Computed values

crystal, symmetry, case, functional, remark, result
the aqueous equilibrium [TaO(OH)4(H2O)]⁻ + C7H6O3 ⇌ [TaO(C7H4O3)(OH)2(H2O)]⁻ + 2 H2O, -, "ligand, in any protonation state: salicylate", DLPNO-CCSD(T)/CBS//B3LYP-D4 plus ωB97M-V/SMD solvation with no outer waters, "not checked against measurements, and ωB97M-V/SMD's mean absolute error on binding constants is 9.3 log units", common logarithm of the reaction equilibrium constant at 25 °C 11.5
"diamond(111), with one H on each top C atom, after adsorbing 9.1 O per nm²", -, "removal of one surface atom as C(g), 0.88 nm² cell", r2SCAN+rVV10, not checked against measurements; an upper bound, "E_rem, lowest value among the sites found, any ligands sourced from the surface 12.18 eV"
"step HCl* → Cl* + H* on the Si-terminated IrSi(011) surface, axes b < a < c, with a F precoverage of 12.7 nm⁻²", -, 1.57 nm² cell, harmonic transition-state theory on r2SCAN+rVV10//rev-vdW-DF2, "the same calculation in rev-vdW-DF2 missed its lab check on clean surfaces' barriers; the surface itself rearranges; the layer rearranges into a lower form than its reference; the layer has a lower arrangement that the search missed; counts from the reactant's rearranged layer; the search may have missed a lower arrangement of the layer; may include a further rebuilding of the surface; the layer is metastable; only an estimate, as no saddle converged", log10 of the forward rate constant in s⁻¹ at 200 °C 13.0; log10 of the forward rate constant in s⁻¹ at 300 °C 13.1; log10 of the forward rate constant in s⁻¹ at 400 °C 13.1
non-crystalline In–Ga–Zn oxide with [In]:[Ga]:[Zn] = 2:1:3, -, "In atom (bonded to 6 O at 2.08 to 2.30 Å), defect-free, quenched sample 6", r2SCAN with semicore states, "such values missed their lab check, which had only other elements; a learned potential made the glass", nuclear quadrupole interaction constant C_Q(¹¹⁵In) -255 MHz
the aqueous reaction H2O + Ge(OH)2(GeH3)(OGeH3) → GeH3(OH) + Ge(OH)3(GeH3), -, "undissociated molecules at 1 mol/L in pure water, no explicit solvent", r2SCAN-D4/SMD//B3LYP-D4, checked against only a few measurements, Gibbs free energy of reaction at 25 °C -5.1 kJ mol⁻¹
first transition state in the aqueous cleavage of the Si-O bond of SiF3-OZr(OH)3 (a cluster model of a silicate of Zr) by HF, -, "3 further explicit waters, etchant at 1 mol/L, associative path; at this point: Si-F forms", B3LYP-D4/C-PCM, -, Si–O_LG distance (LG: leaving group) 1.578 Å; imag. freq. (abs. value) 81 cm-1; d(Si–F) of the forming bond 2.415 Å; angle between the forming bond and the leaving-group bond 83 °
wurtzite BeO, P63mc, "interstitial H, net spin 0 μB at charge +1 and 1 μB at charge 0, in a metastable form at charge +1", HSE06, one charge is never the lowest (negative U), configuration coordinate displacement ΔQ for the +1/0 transition 1.63 amu^½ Å; maximum displacement of any atom between the q = +1 and q = 0 geometries 0.87 Å
amorphous SiO2 with 1.4 free OH per nm², -, "etch step (*O)SiF3 + HF(g) + H2O(g) → *OH + H2O(g) + SiF4(g) (HF breaking the last Si-O back bond, with H2O as the proton's relay; once the site has reacted with 2 HF), at the Si that starts bonded to F at 1.56, F at 1.57, F at 1.58 and O at 1.59 Å, whose 1.59 Å bond breaks, 1.45 nm² cell", transition-state theory on rev-vdW-DF2//r2SCAN+rVV10, "r2SCAN+rVV10 missed its lab check on barriers; one patch of a glass that a learned potential made; one site of one small amorphous model; the products lie above the transition state; the surface is metastable, as it has a lower form", log10 of the rate constant in s⁻¹ for reaction from the adsorbed state at 25 °C 4.0; log10 of the rate constant in s⁻¹ for reaction from the adsorbed state at 250 °C 7.0; log10 of the rate constant in s⁻¹ for reaction from the adsorbed state at 600 °C 8.5
monoclinic HfO2, #14, "v_O-S_O complex, on the O site with 3 Hf neighbours at a mean 2.08 Å and the O site with 3 Hf neighbours at a mean 2.08 Å, net spin 0 μB at charge +2 and 1 μB at charge +1, in a metastable form at charge +1", HISS, it has rearranged away from the named sites; the host also self-traps holes; such values missed their lab check, photoluminescence linewidth at 0 K for recombination of a valence-band hole with the defect in charge state +1 0.51 eV
non-crystalline La2Si2O7, -, "reaction La-O + H2 → La-H + H-O of one molecule with one La-O bond, at one 2.64 Å bond picked as typical, with the attacked La bonded to 8 O, and the leaving O to 1 Si and 3 La at angles of 94°, 98° and 113° to the bond", rev-vdW-DF2 on r2SCAN+rVV10 geometries, the same calculation in r2SCAN+rVV10 missed its lab check on reaction energies; a learned potential made the glass; other bonds change too; the search is unsure in glasses with a metal; the attacked bond doesn't fully break, "reaction energy ΔE referenced to the isolated molecule and the bare glass, negative if favorable 1.51 eV"
the gas-phase reaction Mo(iPr-amd)3 + NH3 → Mo(NH2)(iPr-amd)2 + HiPr-amd, -, "iPr-amd: N,N'-diisopropylacetamidinato", transition-state theory on ωB97M(2)//PBE0-D3(BJ), not checked against measurements; the saddle lies below the separated products; a ground state's spin is unsure; the barrier from the reactants' complex may be much higher, common logarithm of the pseudo-unimolecular rate constant in s⁻¹ at 200 °C with the co-reactant at 100 Pa -2.6; common logarithm of the pseudo-unimolecular rate constant in s⁻¹ at 300 °C with the co-reactant at 100 Pa -0.6; common logarithm of the pseudo-unimolecular rate constant in s⁻¹ at 400 °C with the co-reactant at 100 Pa -0.2
breakdown of Mo(CH2CHCH2)(CO)2 already adsorbed on molybdenum (111) into Mo(CH2CHCH2)(CO)* and CO*, -, -, RPBE//rev-vdW-DF2, -, activation barrier relative to the adsorbed reactant 0.04 eV